{"formula": "CaGa2O7Sb2", "sg": "R32", "xc": "r2SCAN+rVV10", "volume [Å³/atom]": 15.6}
{"formula": "Ti3N4", "sg": "Pnma", "xc": "r²SCAN", "volume [Å³/atom]": 10.0}